Simulation summary

We ran rev-vdW-DF2 on an ordered monolayer of the phosphonic acid C6H7O3P (R-PO(OH)2 → RPO3H* + H*, R = phenyl, H* on a surface anion) on bare β-Ga2O3(010) (2.91 molecules per nm², 2 per cell) (remark: this kind of calculation missed its lab check; protons moved, so the layer isn't quite the equation's product; includes a rearrangement of the surface) and found that its monolayer thickness (from the uncoated surface's top atom to the molecules', not counting H) is 5.8 Å.
When an ordered monolayer of the amine C8H19N (R-NH2 → RNH2*, R = octyl) on clean RuO₂(110) surface (2.55 molecules/nm², 1 per cell) is calculated with rev-vdW-DF2 (remark: this kind of calculation missed its lab check; r2SCAN+rVV10's magnetism here may be an artefact; without spin, though the layer may be magnetic), the monolayer thickness (from the uncoated surface's top atom to the molecules', not counting H) is 5.3 Å.
We ran rev-vdW-DF2 on an ordered monolayer of the carboxylic acid C12H22O2 (R-COOH → RCOO* + ½ H2, R = undec-10-enyl) on clean gold (111) surface (4.58 molecules/nm², 1 per cell) (remark: this kind of calculation missed its lab check; without the herringbone reconstruction) and found that its monolayer thickness (from the uncoated surface's top atom to the molecules', not counting H) is 14.1 Å.
We ran rev-vdW-DF2 on an ordered monolayer of the carboxylic acid C9H18O2 (R-COOH → RCOO* + H*, R = octyl, H* on a surface anion) on bare AlN(10-10) (4.32 molecules per nm², 2 per cell) (remark: this kind of calculation missed its lab check) and found that its monolayer thickness (from the uncoated surface's top atom to the molecules', not counting H) is 11.0 Å.
We ran rev-vdW-DF2 on an ordered monolayer of C6H6O (R-OH → RO* + H*, R = phenyl, H* on a surface anion) on clean GaN(101̄0) surface (4.06 molecules/nm², 2 per cell) (remark: this kind of calculation missed its lab check) and found that its monolayer thickness (from the uncoated surface's top atom to the molecules', not counting H) is 4.5 Å.
We ran rev-vdW-DF2 on an ordered monolayer of the carboxylic acid C8H8O2 (R-COOH → RCOO* + H*, R = benzyl, H* on a surface anion) on uncoated rutile-phase SnO₂(110) (4.66 molecules/nm², 2 per cell) (remark: this kind of calculation missed its lab check; sensitive to the slab's thickness; not every molecule is bonded to the surface; protons moved, so the layer isn't quite the equation's product) and found that its monolayer thickness (from the uncoated surface's top atom to the molecules', not counting H) is 6.7 Å.
When an ordered monolayer of the phosphonic acid C18H39O3P (R-PO(OH)2 → RPO3* + H2, R = octadecyl) on bare NiAl(110) (3.46 molecules per nm², 2 per cell) is calculated with rev-vdW-DF2 (remark: this kind of calculation missed its lab check; the molecules pull a cation off the surface, and may etch it), the monolayer thickness (from the uncoated surface's top atom to the molecules', not counting H) is 17.0 Å.
When an ordered monolayer of the carboxylic acid C7HF5O2 (R-COOH → RCOO* + ½ H2, R = pentafluorophenyl) on clean silver (111) surface (3.47 molecules/nm², 2 per cell) is calculated with rev-vdW-DF2 (remark: this kind of calculation missed its lab check), the monolayer thickness (from the uncoated surface's top atom to the molecules', not counting H) is 7.1 Å.
When an ordered monolayer of the carboxylic acid C13H23F3O2 (R-COOH → RCOO* + ½ H2, R = 12,12,12-trifluorododecyl) on clean cobalt (0001) surface (4.76 molecules/nm², 1 per cell) is calculated with rev-vdW-DF2 (remark: this kind of calculation missed its lab check), the monolayer thickness (from the uncoated surface's top atom to the molecules', not counting H) is 16.7 Å.
We ran rev-vdW-DF2 on an ordered monolayer of the thiol C8H18S (R-SH → RS* + H*, R = octyl, H* on a surface anion) on uncoated rutile-phase GeO₂(110) (3.74 molecules/nm², 2 per cell) (remark: this kind of calculation missed its lab check; sensitive to the slab's thickness) and found that its monolayer thickness (from the uncoated surface's top atom to the molecules', not counting H) is 7.7 Å.